Formula  System  Method  Remark  log10 of the net turnover frequency in s⁻¹ at 150 °C, neglecting competing reactions  log10 of the net turnover frequency in s⁻¹ at 250 °C, neglecting competing reactions  log10 of the net turnover frequency in s⁻¹ at 350 °C, neglecting competing reactions
bare Ru(0001)  reaction Ru(tmm)(CO)3 → Ru(tmm)(CO)2* + CO* (Ru(tmm)(CO)3 = tricarbonyl(trimethylenemethane)ruthenium) at a full inhibitor layer of benzotriazole (bound by benzotriazole → C6H5N3*; 1.9 per nm²), less one molecule per cell,, 1.57 nm² cell, gas at 10 Pa  transition-state theory on optB88-vdW//r2SCAN+rVV10  not checked against measurements; the product can fall back, so it assumes a further step that takes 1 s; with estimated vibrations  3.2  2.6  2.2